elementary step Ti(CH3)2* + H* → Ti(CH3)* + CH4* on Si/Ti-terminated Ti5Si3(0001) by optB88-vdW//rev-vdW-DF2 (remark: this method puts whole depositions too far uphill; the program warned about an electronic state) -> ΔE_r (each adsorbed species calculated separately) 1.26 eV
Ag solute at the (11-24)[1-100] STGB in hcp Ru, substitutional at Ru site, 1.55 solute atoms/nm² by r2SCAN + Landauer transport (remark: this method missed its lab check on pure metals' clean boundaries; may not be converged) -> Δγ_GB (specific resistance change from the clean GB) -0.061 fΩ m², area-normalized resistance 0.682 fΩ m², average reflection probability R 54.6 %, ballistic Landauer conductance per unit area 0.8005 ×10¹⁵ S/m²
α-quartz SiO2(10-10) with 7.6 vicinal silanols per nm², etch step (*O)SiF3 + HF(g) + NH3(g) → *OH + NH3(g) + SiF4(g) (HF breaking the last Si-O back bond, with NH3 as the proton's relay; once the site has reacted with 2 HF), 1.31 nm² cell by RPBE//r2SCAN+rVV10 (remark: not checked against measurements; a proton is already shared or passed in the adsorbed state) -> coadsorption energy E_coads of both reactant molecules (negative = bound) -0.86 eV
third transition state in the aqueous cleavage of the Si-C bond of SiF3-C6H5 (a cluster model of a low-k film, as made or after a plasma) by F⁻, 3 further explicit waters, etchant at 1 mol/L, associative path; at this point: Si-C breaks and H transfer by ωB97M-V/SMD//B3LYP-D4 -> Si–C(leaving group) Wiberg bond index 0.35, IAO partial charge of the central Si 1.96 e, IAO atomic charge on the departing C atom -0.43 e
AlN, Ti_Al-Zn_Al pair, charge 0, atom: Zn with 4 N at 2.00 to 2.07 Å, part of the defect by PBEsol ΔSCF on r2SCAN geometries (remark: such values missed their lab check, which had only other elements) -> ΔE_B(Zn 2p) relative to Zn_Al (q = -1) 0.63 eV
free-standing (110) slab of tetragonal (P42/nmc) HfO2 with 2 cation layers, hkl for a 3.6 × 3.6 × 5.2 Å cell, adsorbate-free, in-plane cell optimized, areas quoted as cleaved by one-shot HSE06 on r2SCAN+rVV10 orbitals and geometries (remark: not checked against measurements) -> ΔE_bulk of the parent phase relative to the m-phase (P21/c) 155.5 meV per cation
GaN(0001) with θ(OH) = 0.75 and θ(H2O) = 0.25 per top-layer Ga atom, reaction O-H* + InMe3 → O-InMe2* + CH4 (first ligand exchange), 1.05 nm² supercell by HSE06-D3(BJ)//r2SCAN+rVV10 (remark: r2SCAN+rVV10 missed its lab check on barriers; other bonds change too; the polar slab has an unscreened field) -> surface reaction barrier from the adsorbed reactant, E_act 0.33 eV, transition state energy with respect to the isolated reactants -0.65 eV, barrier for the back reaction of the adsorbed products 1.67 eV, overall barrier height, largest energy difference between any state and a later, higher one, counting desorption 0.33 eV
the gas-phase oxidative addition WCp2 + H2 → WH2Cp2 by transition-state theory with Eckart tunneling on PW6B95-D3(BJ)//ωB97X-D3(BJ) (remark: the same calculation in ωB97M-V missed its lab check on rates; spin-contaminated; needs a change of spin, so may be far slower; another path, which needs no crossing of spins, may set the rate; may be far slower at low pressure; strong spin-orbit coupling is left out) -> log10 of the high-pressure rate constant k_∞ (cm³ molecule⁻¹ s⁻¹) on the singlet potential energy surface at T = 100 °C -16.4, log10 of the high-pressure rate constant k_∞ (cm³ molecule⁻¹ s⁻¹) on the singlet potential energy surface at T = 200 °C -15.2, log10 of the high-pressure rate constant k_∞ (cm³ molecule⁻¹ s⁻¹) on the singlet potential energy surface at T = 300 °C -14.4, log10 of the high-pressure rate constant k_∞ (cm³ molecule⁻¹ s⁻¹) on the singlet potential energy surface at T = 400 °C -13.8